Simulation summary

HSE06 ΔSCF on r²SCAN+rVV10 geometries gives an S atom (bonded to 2 H, and to Al of the surface; donating an H bond to O) of intact adsorbed H2S on clean (0001)-oriented α-Al2O3 surface (adsorbate coverage of 0.73 per nm²) (remark: not checked against measurements; at best metastable, as a reacted form is lower) a S 2p3/2 core-level shift with respect to S bound to 2 H atoms in gaseous H2S of -0.14 eV.

RPBE ΔSCF on r²SCAN+rVV10 geometries predicts that an S atom (bonded to 3 O and C) of intact adsorbed MeSO3H on adsorbate-free Ru (0001) facet (adsorbate coverage of 0.99 per nm²) (remark: not checked against measurements; at best metastable, as a reacted form is lower) has a core-level S 2p3/2 binding-energy shift (relative to S bonded to 3 O and C in gaseous MeSO3H, after adding the adsorbate-free surface's work function) of -0.73 eV.

HSE06 ΔSCF on r²SCAN+rVV10 geometries predicts that an S atom (bonded to H and C, and to Si of the surface) of intact adsorbed BuSH on dehydrated amorphous SiO2 with strained, exposed Si sites and 1.4 free OH/nm² (adsorbate coverage of 0.69 per nm²) (remark: not checked against measurements; one small patch, and a learned potential made the glass; the surface is metastable, as it has a lower form) has a core-level S 2p3/2 binding-energy shift (relative to S bonded to H and C in gaseous BuSH) of 1.81 eV.

RPBE ΔSCF on r²SCAN+rVV10 geometries gives an S atom (bonded to 2 C, and to Cu of the surface) of intact adsorbed thiophene on adsorbate-free Cu (111) facet (adsorbate coverage of 1.14 per nm²) (remark: not checked against measurements) a core-level S 2p3/2 binding-energy shift (relative to S bonded to 2 C in gaseous thiophene, after adding the adsorbate-free surface's work function) of -0.96 eV.